Computed values

adsorbate-free Ru(0001), surface Ru atom (bonded to 9 Ru, and to Al of the adsorbate; level with the adsorbate-free surface's top heavy atom) beside intact adsorbed AlCl3, coverage 0.99 per nm²
functional: r2SCAN+rVV10
remark: at best metastable, as a reacted form is lower
shortest bond length Ru-Ru: 2.58 Å
longest bond length Ru-Ru: 2.76 Å
bond length Ru-Al (to the adsorbate): 2.49 Å